First-principles data

C–H bond cleavage in chemisorbed CH, leaving C and H adatoms on Ir(211) was studied in RPBE//rev-vdW-DF2 (remark: not checked against measurements), where its reaction energy relative to isolated adsorbed species, without coadsorbate interactions equals 0.12 eV. Within optB88-vdW//r²SCAN+rVV10, the reaction [CH3S]* + HfCl4 → Cl* + [CH3S]HfCl3 at a full inhibitor layer of methanethiol (bound by MeSH → CH3S* + ½ H2; 6.1 per nm²), less one molecule per cell, on pristine Cu(111) (1.48 nm² cell) (remark: not checked against measurements) is found to have a ΔEr for non-interacting reactants going to non-interacting products of 0.63 eV. The reaction Ru(PhEt)(Et-chd·H)* + H2 → RuH(PhEt)(Et-chd·H)* + H* (with that H on an atom that held the fragment) on amorphous TiO2 surface with OH groups at a density of 4.1 nm⁻², following the adsorption step Ru(PhEt)(Et-chd) + O-H* → O-Ru(PhEt)(Et-chd·H)* (1.46 nm² cell) was studied in r²SCAN+rVV10 (remark: not checked against measurements; a product has no bond to the surface, and might desorb; one patch of a glass that a learned potential made; other bonds change too; the precursor's own reaction is doubtful), where its reaction energy before product desorption, relative to the separated reactants equals -0.23 eV. Within RPBE//rev-vdW-DF2, SiH2F2* dissociation into SiHF2* and H* on the Si-terminated C49-TiSi2(021) surface (a < c < b) (remark: not checked against measurements) is found to have a reaction energy relative to isolated adsorbed species, without coadsorbate interactions of -0.79 eV.